Computed values

α-Al2O3 (R-3c), Si on O's site, charge +4, Si relaxed off the site, like an interstitial beside a vacancy by r2SCAN meta-GGA → distance from Si to O (the 2 nearest O among the neighbors of Si and of its starting site) 1.63 Å, stretching force constant between Si and O (the 2 nearest O among the neighbors of Si and of its starting site) 25.8 eV/Å², distance from Si to Al (the 2 nearest Al among the neighbors of Si and of its starting site) 2.74 Å, stretching force constant between Si and Al (the 2 nearest Al among the neighbors of Si and of its starting site) 3.2 eV/Å², distance from Si to Al (the 3rd to 4th nearest Al among the neighbors of Si and of its starting site) 2.90 Å, stretching force constant between Si and Al (the 3rd to 4th nearest Al among the neighbors of Si and of its starting site) 3.8 eV/Å²
surface reaction HCHO_ads → HCO_ads + H_ads on single-crystal Co(0001) by RPBE//rev-vdW-DF2 (remark: not checked against measurements) → reaction energy (each species adsorbed separately) -0.24 eV
gaseous IrO(C2H4)Cp by ωB97X-D3(BJ) → dipole moment 4.45 D
gas-phase release of a singly charged bromine cation from ReBr2⁺ to form ReBr by ωB97M-V//ωB97X-D3(BJ) (remark: not checked against measurements; a ground state's spin is unsure) → dissociation energy at 0 K 7.00 eV
thermal ALD of Ir on Ir(111) from Ir(CH2CHCHCH2)Cp, then O2, then CH3OH, doses: 10 Pa for 2 s then 100 Pa for 10 s then 100 Pa for 10 s, with 5 s purges by a mean-field microkinetic model on r2SCAN+rVV10//rev-vdW-DF2 (worse than guessing on published processes) (remark: this model missed its lab check; the model has no sink for the precursor's carbon, so any that stays limits growth) → lowest temperature of the ALD window (scanned from 50 to 400 °C) 275 °C
AlF + H → Al + HF (all species adsorbed on Rh(211)) by optB88-vdW//rev-vdW-DF2 (remark: this method puts whole depositions too far uphill) → reaction energy (each species adsorbed separately) 1.91 eV
amorphous hydrogenated silicon nitride (SiN:H) with 20 atomic percent hydrogen (simulation cell Si44N62H26), reaction Si-H + H2S → Si-SH + H2 of one molecule with one Si-H bond, at one 1.47 Å bond picked for a low transition state, with the attacked Si bonded to 1 H and 3 N, and the leaving H to 1 Si by r2SCAN+rVV10 (remark: the glass is a bond-switching model) → zero-point correction to the energy of the molecule beside the bond before it reacts (relative to the free gas and the empty glass) 0.05 eV, zero-point correction to the reaction energy (from the free gas and the empty glass, with the by-product removed to the gas) -0.10 eV
dissociative electron ionisation of an isolated SbHF2 molecule into SbF2⁺, atomic hydrogen and 2 outgoing electrons by PBE0-D3(BJ)//ωB97X-D3(BJ) (remark: not checked against measurements) → thermochemical threshold energy at 0 K 11.30 eV
the gas-phase ion-pair formation e⁻ + CFCl2 → CCl2⁺ + F⁻ + e⁻ by CCSD(T)//ωB97X-D3(BJ) (remark: not checked against measurements) → thermochemical threshold energy at 0 K 9.97 eV
N_O in amorphous In-Ga-Zn-O (In:Ga:Zn = 2:1:2), charge 0, with N bonded to Zn at 1.98 Å, In at 2.08 Å, In at 2.12 Å by r2SCAN meta-GGA (remark: a learned potential made the glass) → Bader charge of that N -1.14 e
N on O's site in amorphous InGaZnO4 (cooled at 3 K/ps), at an O site originally bonded to Ga at 1.85 Å, Zn at 1.97 Å, Zn at 2.14 Å, In at 2.21 Å by DD-PBE0 (remark: a learned potential made the glass; not checked against measurements, and a related check on crystals missed; a single hole may be bound too weakly; one site in one model) → transition level below conduction band (0/-1) 1.37 eV, transition level above valence band (0/-1) 2.11 eV
isolated slab with 6 metal-atom layers built from bulk ferroelectric Pca21 HfO2 in the (010) orientation, polar axis c, bare by r2SCAN+rVV10 (remark: the same calculation in HSE06 missed its lab check; the k-mesh can miss a band edge) → ionisation energy (from the bulk band edge, mean of both faces) 7.85 eV
amorphous mixed oxide of indium, gallium and zinc in the atomic proportions 1:2:1, Ga atom (bonded to 5 O; 3.58 Å from the defect) at an O vacancy holding two H (charge +2; as one H on metal and a hydroxyl; the missing O was bonded to 1 Ga and 3 Zn; nearest metals Zn at 1.8 Å, Zn at 1.9 Å, Zn at 2.1 Å, Ga at 2.4 Å and In at 3.4 Å) by r2SCAN meta-GGA (remark: such values missed their lab check; a learned potential made the glass) → quadrupole coupling C_Q of ⁷¹Ga 11.5 MHz, field-gradient asymmetry η 0.80
individual W ad-atom on W(110) whose topmost layer has one in four atoms replaced by Ni by GGA-PBEsol (remark: the same calculation in r2SCAN+rVV10 missed its lab check on metal adatoms; the added element's arrangement is assumed) → adsorption energy from the free atom (negative if bound) -7.920 eV
trisilylamine adsorbed on Si(100)-(2×1), with one H on each dimer atom, coverage 0.85 per nm², intact by r2SCAN+rVV10 → deformation energy of the surface 0.00 eV, deformation energy of the adsorbate 0.03 eV, interaction energy of the deformed adsorbate and surface -0.45 eV, nonlocal dispersion term of the adsorption energy -0.31 eV
H-saturated Ge(100)-(2×1) dimer surface, one H per dimer atom, reaction Ge-H* + SiH3(NiPr2) → Ge-SiH3* + HNiPr2 (ligand exchange on a hydrogen-ended surface), 1.28 nm² cell by HSE06-D3(BJ)//r2SCAN+rVV10 (remark: not checked against measurements) → activation barrier (from the adsorbed state) 0.50 eV, transition-state energy (relative to the separated reactants) -0.10 eV, reverse barrier (from the adsorbed products) 0.53 eV, overall barrier (largest rise from any state to a later one, desorption included) 0.52 eV
reaction Ni(dmap)2* → Ni(CH3N(CH2)CH2CH(CH3)O)(dmap)* + H* on Ni-terminated δ-Ni2Si(100) (axes b < a < c), dmap: 1-dimethylamino-2-propoxide by optB88-vdW//rev-vdW-DF2 (remark: the same calculation in rev-vdW-DF2 missed its lab check) → activation barrier from the adsorbed reactant 1.19 eV, energy of the transition state relative to the gas-phase reactant -1.62 eV
amorphous Si3N4 with 4.3 NH2 and 4.3 NH per nm², surface N atom (bonded to 2 H and Si, and to Hf of the adsorbate; donating an H bond to N; level with the adsorbate-free surface's top heavy atom) beside the adsorbed product of the step N-H* + HfCl4 → N-HfCl3* + HCl, coverage 0.86 per nm² by PBEsol ΔSCF on r2SCAN+rVV10 geometries (remark: its lab check passed, but had no case like this; one small patch, and a learned potential made the glass; the surface is metastable, as it has a lower form; the product may have lower forms) → core-level N 1s binding energy (from the vacuum level of the adsorbate-free surface, calibrated to one measured line) 403.24 eV, core-level N 1s binding-energy shift (relative to the substrate's own line) 2.07 eV
reactant adduct in the vapor-phase ligand-exchange step MoOCl3 + SiH2I2 → MoOCl2I + SiH2ClI, doublet by ωB97X-D3(BJ) → entropy at 298 K and 1 bar relative to the separated reactants -179.3 J/(mol K), total Hirshfeld charge on the first reactant's atoms -0.24 e, net spin population on the first reactant's atoms 0.99
gas-phase reaction TaI2 → TaI + I by a collision-limit estimate on CCSD(T)//PBE0-D3(BJ) (remark: not checked against measurements; a ground state's spin is unsure; spin-orbit coupling is treated only roughly) → log10 of an upper bound on the high-pressure rate constant in s⁻¹ (200 °C) -26.6, log10 of an upper bound on the high-pressure rate constant in s⁻¹ (300 °C) -19.2, log10 of an upper bound on the high-pressure rate constant in s⁻¹ (400 °C) -13.9
Al2O3/As-terminated GaAs(001), O atom (bonded to 3 Al at 1.78 to 1.93 Å; 2.6 Å into the amorphous Al2O3 from the interface) in a stack by HSE06 ΔSCF (remark: atoms' shifts narrowly missed their lab check; one small model of the interface) → core-level O 1s binding-energy shift (relative to the mean line inside the amorphous Al2O3) 0.04 eV
gas-phase reaction Al(CH3CH(CH3)O)(CH3)2 + Si(OCH3)(OSiH3)3 → Al(CH3O)(CH3)2 + Si(OSiH3)3(OCH(CH3)2), second reactant: a molecular model of a methoxy group; surface modeled: silica by PW6B95-D3(BJ)//ωB97X-D3(BJ) (remark: not checked against measurements; the pair has a much lower bound form, so the molecule may stay on the site instead) → reaction enthalpy at 298 K -3.9 kJ/mol
methylated a-SiO2 (SiOCH model) with 2.8 Si-CH3 and 1.4 OH per nm², reaction O-H* + Ru(chd)(CO)3 → O-Ru(CO)3(chd·H)* (Ru(chd)(CO)3 = tricarbonyl(1,3-cyclohexadiene)ruthenium) at a full inhibitor layer of butylphosphonic acid (bound by BuPO3H2 + OH* → PC4H10O3* + H2O; 0.7 per nm²), 1.45 nm² cell, gas at 10 Pa by transition-state theory on HSE06-D3(BJ)//r2SCAN+rVV10 (remark: not checked against measurements; a higher saddle may lie on the way; an unconfirmed saddle; one patch of a glass that a learned potential made; the product can fall back, so it assumes a further step that takes 1 s; the slab may have a lower form; with estimated vibrations) → log10 of the net rate per site in s⁻¹, ignoring competing reactions (150 °C) -38.2, log10 of the net rate per site in s⁻¹, ignoring competing reactions (250 °C) -33.9, log10 of the net rate per site in s⁻¹, ignoring competing reactions (350 °C) -31.0
orthorhombic CaSi (calcium monosilicide) (Cmcm), Si_i, in an open site, not as a dumbbell, lowest such form found by r2SCAN meta-GGA → relaxation volume (96-site supercell) 29.0 Å³
reaction Al(EtCp)(CH3)* → Al(EtCp)* + CH3* on Al/Ir-terminated IrAl(110) by rev-vdW-DF2 (remark: close to its periodic image, so may depend on the cell's size; a lower path, on which other bonds change too, may exist; a much lower path may exist) → Al-C distance in the transition state (breaking bond) 3.58 Å, magnitude of the transition state's imaginary frequency (rigid slab) 142 cm-1, net Bader charge on the adsorbate in the transition state 0.20 e, zero-point correction to the forward barrier -0.06 eV
bare copper(111), reaction [C4H9S]* + Hf(OiPr)4 → OiPr* + [C4H9S]Hf(OiPr)3 (Hf(OiPr)4 = tetraisopropoxohafnium) at a full inhibitor layer of butanethiol (bound by BuSH → C4H9S* + ½ H2; 6.1 per nm²), less one molecule per cell,, 1.48 nm² cell, gas at 10 Pa by transition-state theory on r2SCAN+rVV10 (remark: not checked against measurements; a higher saddle may lie on the way; a surface atom is drawn up, over an unknown barrier; an inhibitor lifts off the surface, over an unknown barrier; from a constrained structure, not a true saddle; the true top may be higher; with estimated vibrations) → log10 of the prefactor of the reaction from the adsorbed state in s⁻¹ (250 °C) 11.9, log10 of the rate constant of the reaction from the adsorbed state in s⁻¹ (250 °C) -18.2
S substitution for Si at the (011) TB of C54 TiSi2, one solute atom per 1.13 nm², with a the shortest axis and c the longest by GGA-PBEsol (remark: not checked against measurements) → Rice-Wang change in the work of separation per solute atom (negative if embrittling) (solute at its most stable site on either fracture surface) -1.70 eV
SiBr2Cl on tetragonal WSi2(112) with Si termination by rev-vdW-DF2 (remark: this method missed its lab check) → formation energy (against HCl(g), SiH4(g), HBr(g) and H2(g)) -3.59 eV
hydrogenated amorphous silicon carbonitride (SiCN:H) with 21% H (modelled as Si46N32C26H28), reaction Si-H + H2O → Si-OH + H2 of one molecule with one Si-H bond, at one 1.49 Å bond picked for a low transition state, with the attacked Si bonded to 1 H, 1 N and 2 C, and the leaving H to 1 Si by r2SCAN+rVV10 (remark: this method missed its lab check on reaction energies; the glass is a bond-switching model; this glass's gap and easiest reactions may be those of defects) → reaction energy (from the free gas and the empty glass, with the by-product removed to the gas, negative if favourable) -1.06 eV
wurtzite gallium nitride (P63mc), Va_Ga, charge -2, spin 1/2, about Cs symmetry, nucleus: Ga with 4 N at 1.94 to 1.96 Å, 4.74 Å from the atom with the most spin, mean of 2 alike by DD-PBE0 on HSE06 geometries → quadrupole coupling eQVzz/h of ⁶⁹Ga 2.95 MHz, net spin on the atom (in its Voronoi cell) 0.003 electrons
gaseous SeCl(NH2), name: amidochloroselenium by binary-encounter-Bethe (BEB) theory on Hartree-Fock orbitals with an ωB97M-V threshold (remark: not checked against measurements) → total electron-impact ionization cross section at 10 eV 0.189 Å², total electron-impact ionization cross section at 12 eV 0.634 Å², total electron-impact ionization cross section at 15 eV 1.88 Å², total electron-impact ionization cross section at 20 eV 4.09 Å², total electron-impact ionization cross section at 30 eV 7.02 Å², total electron-impact ionization cross section at 50 eV 9.29 Å²
(benzene)(1,3-cyclohexadiene)ruthenium adsorbed on 4H-SiC(0001), with one OH on each top Si atom, coverage 1.02 per nm², intact by rev-vdW-DF2//r2SCAN+rVV10 (remark: not checked against measurements; an idealized termination) → adsorption energy (negative if bound) -0.52 eV